DFT results

a-InGaZnO4 (cooling rate 3 K/ps), Ga atom (with a share of the trapped electrons; neighbours O at 1.82, 1.84 and 1.86 Å; nearest metal Ga at 2.37 Å; 1.73 Å from the defect) at an O vacancy (charge 0; the missing O was bonded to 3 Ga; nearest metals Ga at 1.7 Å, Ga at 1.9 Å, Ga at 2.4 Å, Ga at 2.8 Å and Zn at 3.3 Å) by HSE06 on r2SCAN geometries (remark: such values missed their lab check; a learned potential made the glass) -> quadrupole coupling C_Q of ⁷¹Ga 13.5 MHz, field-gradient asymmetry η 0.66